Calculated properties

one fluorine atom introduced into the amorphous Ru37Ta37N26 structure, mean over cells, without zero-point energy by DFT-r2SCAN (remark: not checked against measurements; for H in metallic glasses such barriers are mostly above the measured ones; a learned potential made the glass) => Ea for permeation from F2(g) per atom -0.54 eV
an extra O atom in amorphous Ti38B25N37, mean over cells, without zero-point energy by DFT-r2SCAN (remark: not checked against measurements; a cell of the glass isn't fully settled; the settled glass's own saddles weren't calculated, which makes the barrier unsure; for H in metallic glasses such barriers are mostly above the measured ones; a learned potential made the glass) => permeation activation energy EP per atom relative to O2 gas in its triplet state -1.33 eV
an extra N atom in amorphous Ru72B28, in one cell, at the highest saddle of the easiest endless path, with nearby atoms Ru 1.88, Ru 1.90, Ru 1.93, Ru 1.97, Ru 2.32 Å away, without zero-point energy by RPBE on rescaled r²SCAN geometries (remark: not checked against measurements; for H in metallic glasses such barriers are mostly above the measured ones; a learned potential made the glass) => Ea for permeation from N2(g) per atom 2.34 eV, activation energy for diffusion 1.54 eV
one sulfur atom introduced into the amorphous Ti35Al15N50 structure, in one cell, at the highest saddle of the easiest endless path, with nearby atoms Al 2.25, Al 2.33, Ti 2.34, Ti 2.58, Ti 2.79 Å away, without zero-point energy by RPBE on rescaled r²SCAN geometries (remark: not checked against measurements; one hop may have a higher saddle; for H in metallic glasses such barriers are mostly above the measured ones; a learned potential made the glass) => permeation activation energy EP per atom relative to S2 gas in its triplet state 1.16 eV
an extra B atom in amorphous Ti37Al27C36, mean over cells, without zero-point energy by DFT-r2SCAN (remark: not checked against measurements; for H in metallic glasses such barriers are mostly above the measured ones; a learned potential made the glass) => activation energy for B permeation per atom, with respect to α-rhombohedral B 1.47 eV